Task: estimate the r2SCAN meta-GGA result for Ti2IrCo in No. 166.
Answer: average DOS within approximately ±0.4 eV of the Fermi level 0.505 states/eV per atom and maximum local spin moment 1.574 Bohr magnetons